intermetallic CrFe4 (space group C2/m, no. 12), uniaxially strained by +1.2% along [001] by PBEsol (remark: doubtful) -> calculated energy band gap 0.00 eV
Nb3Ti2Si3 (niobium titanium silicide) (space group P6_3/mcm, no. 193), in the Zr3Ti2Si3 lattice by LDA -> calculated energy band gap 0.00 eV
InNiBr3 (space group Pnma) by HSE06 (remark: doubtful: the step to a band edge, which was taken from another method's bands, may not hold here) -> calculated energy band gap 1.49 eV
NaAs (space group P212121) by BLYP -> calculated energy band gap 0.54 eV